Simulation summary

Task: estimate the r2SCAN result for the (0001) surface plane of LiTi<sub>3</sub>S<sub>6</sub> in P-3m1, No. 164.
Answer: meta-GGA (r2SCAN) adsorption energy for *H 0.41 eV

Q: What does PBEsol give for Cu<sub>16</sub>CdGa<sub>15</sub>Se<sub>16</sub>S<sub>15</sub>At in P1, No. 1?
A: The V/N is 20.3 Å^3/atom.

Task: estimate the r2SCAN+rVV10 result for RbAgHfTe<sub>3</sub> in Cmcm, No. 63.
Answer: D<sub>calc</sub> 6.71 g/cm^3, formation energy with respect to competing phases 41 meV/atom and cohesive energy 3.90 eV per atom

Q: What does r2SCAN give for Ag4V2O7 in C2/c?
A: The G is 11 GPa and the Young's modulus is 29 GPa.

Task: estimate the PBEsol result for Ti12NiAl6Si17 in Amm2.
Answer: G 100 GPa and Young's modulus 241 GPa

Task: estimate the r2SCAN+U result for MnTeO<sub>5</sub> in P2<sub>1</sub>/c, No. 14 (element: O).
Answer: surface oxygen vacancy formation energy 0.72 eV

Task: estimate the r2SCAN+rVV10 result for Li2AgSb in Cmcm.
Answer: net magnetization 0.00 μB per atom

Q: What does r2SCAN+rVV10 give for AgCuAl<sub>2</sub>Te<sub>4</sub> in I-4, No. 82?
A: The D<sub>calc</sub> is 5.34 g/cm^3, the formation energy with respect to competing phases is 6 meV/atom and the cohesive energy is 3.48 eV per atom.

Task: estimate the r2SCAN result for the (112) surface plane of Ba<sub>3</sub>SiO<sub>5</sub> in I4/mcm, No. 140 (alternative termination) (remark: may be polar).
Answer: γ<sub>surf</sub> 1.38 J/m²

Task: estimate the r2SCAN result for Ni3Al2Si3 in R3m.
Answer: D<sub>calc</sub> 5.04 g/cm^3, formation energy with respect to competing phases 43 meV/atom, cohesive energy 4.88 eV per atom and DOS(E<sub>F</sub>) 0.17 per eV per atom

Task: estimate the r2SCAN result for CuTcO4 in P-1.
Answer: V/N 10.6 Å^3/atom

Task: estimate the r2SCAN result for Bi<sub>3</sub>SbS<sub>6</sub> in Pm, No. 6.
Answer: bulk modulus B 27 GPa